{"compound": "L12 NiAu3", "space_group": "Pm-3m", "method": "revTPSS", "formation energy [eV per atom]": 0.1}
{"compound": "TiZr2Si2", "space_group": "P4/mbm", "system": "on the lattice of TiTa2Si2", "method": "DFT (PBEsol)", "resistivity at 300 K [μΩ cm]": 30}
{"compound": "CoRh", "space_group": "Amm2, #38", "system": "at the lattice parameters of FeCo", "method": "DFT (PBEsol)", "lowest optical phonon at the zone centre (negative if imaginary) [cm⁻¹]": 213.9}
{"compound": "Ag3I4Li", "space_group": "I-42m, #121", "system": "under biaxial strain of +2% in the (001) plane", "method": "r2SCAN meta-GGA", "static dielectric constant": 6}
{"compound": "C7Ge4Si", "space_group": "P3m1, #156", "method": "DFT-LDA", "volume [Å³ per atom]": 11}
{"compound": "La3FeBi", "space_group": "R3m", "method": "HSE12s+SOC", "volume [Å³ per atom]": 29}
{"compound": "Au2Bi2O2SSe", "space_group": "P4mm, #99", "method": "SevenNet-0+D3(BJ) (machine-learned potential)", "volume [Å³ per atom]": 18}
{"compound": "L12 AlCu3", "method": "DFT (PBEsol)", "density of states within about 0.2 eV of the Fermi level [states/eV per atom]": 0.297, "mean Fermi velocity [10⁵ m/s]": 10.56, "shear modulus (Hill average) [GPa]": 54.80, "Young's modulus (Hill average) [GPa]": 147.1, "elastic constant C11 [GPa]": 184.9, "elastic constant C12 [GPa]": 140.0, "experiment": "AlCu3 (bcc, Im-3m): Young's modulus = 81.4 GPa (polycrystal, 873 K)"}